Computed values

## Pb₂GeSbS₅ (No. 36), recoil-free γ-ray resonance absorption by antimony-121
r²SCAN+rVV10 results
isomer shift against InSb (Sb): -6.82 mm/s
quadrupole coupling (Sb): 6.64 mm/s
field gradient Vzz (Sb): -15.1 ×10²¹ V/m²
field gradient's asymmetry (Sb): 0.56

## Ag₂SnSb (No. 12), recoil-free γ-ray resonance absorption by antimony-121
r2SCAN results
isomer shift against InSb (Sb): -2.12 mm/s
quadrupole coupling (Sb): 7.61 mm/s
field gradient Vzz (Sb): -17.4 ×10²¹ V/m²
field gradient's asymmetry (Sb): 0.51